Simulation summary

Crystal; Symmetry; System; Method; Remark; Harmonic average of the effective mass of holes over crystal directions [m₀]
cesium copper carbide (CsCuC₂); P4/mmm; on the lattice of RbCuC2; PBEsol; doubtful; 0.645
beryllium mercury zinc selenide (BeHgZn₃Se₅); C2; C2 order with 50% unlike pairs; PBEsol; -; 0.208